DFT results

compound  space group  system  functional  remark  result
non-crystalline InGaZnO₄ formed by cooling at 270 kelvin per picosecond  -  O atom (bonded to 1 In, 1 Ga and 2 Zn; 2.49 Å from the defect) at an O vacancy holding one H (charge +1; as H on metal; the missing O was bonded to 2 In and 2 Ga; nearest metals Ga at 1.8 Å, In at 2.1 Å, Ga at 2.3 Å, In at 2.5 Å and In at 3.6 Å)  LAK on r2SCAN geometries  such values missed their lab check; a learned potential made the glass  nuclear quadrupole coupling constant C_Q of ¹⁷O 4.31 MHz
originally pristine α-quartz SiO₂(0001) siloxane surface that has adsorbed 3.5 HF per square nanometer  -  1.44 nm² surface cell  r2SCAN+rVV10  a rebuilt layer, which a real surface needn't reach  q_O from Bader analysis before modification, averaged over surface O that will bond to 1 added H -1.67 e; avg. Bader partial charge, surface O carrying 1 added H, after modification -1.46 e; initial mean bond distance to back-bonded Si neighbours, intact bonds, for surface O that takes up 1 added H 1.609 angstrom; avg. O-Si back bond length, modified surface, intact bonds, surface O with 1 added H 1.604 angstrom
monoclinic HfO2  P21/c  Al on Hf's site next to Sn on Hf's site, charge -1, atom: Al with 6 O at 1.85 to 2.10 Å, part of the defect  PBEsol ΔSCF on r2SCAN geometries  such values missed their lab check, which had only other elements  Al 2p core-level shift with respect to Al_Hf in the -1 charge state -0.05 eV
Ru(0001)-(2×2) with 0.25 ML of O in hcp sites  -  C atom (bonded to 3 C) of intact adsorbed Pt(MeCp)Me3, surface coverage 0.99 nm⁻²  PBEsol ΔSCF on r2SCAN+rVV10 geometries  its lab check passed, but had no case like this; partly dissociated, with a bond stretched by over 18%  C 1s core-level binding energy relative to EF (calibrated against one experimental peak) 283.79 eV